We ran rev-vdW-DF2 on CuAl2-type In2Cu and found that its N(E) within ~0.2 eV of EF is 0.364 states/eV per atom.

When ordered PbZnS1.5Se0.5 in P3m1 is calculated with BLYP, the electron effective mass m* is 0.75 m_0.

When MgSn2GeO4 in Cm (at 0.5 GPa) is calculated with rev-vdW-DF2 (remark: doubtful), the hole effective mass (harmonic mean over directions) is 2.473 m_0.

When RuCoSi2 in P2_1 is calculated with DFT-PBEsol, the magnetization M is 0.18 μB per atom.

We ran DFT-PBE on ZnHfH6 in R-3m (at 20 GPa) and found that its N(E) within ~0.2 eV of EF is 0.061 states/eV per atom.

When stumpflite (PtSb) is calculated with DFT-PBE (remark: without LO-TO splitting), the ω_max(Γ) is 176 cm^-1.

We ran PET-OMat-S+D3(BJ) (machine-learned potential) on WMoSe4 in P-6m2 (+0.5% biaxial strain in the (0001) plane) and found that its atomic volume is 20.0 A^3/atom.

We ran DFT-PBE on Si5P6O25 in R-3 (+3.6% biaxial strain in the (0001) plane) and found that its computed minimum direct band gap is 5.233 eV.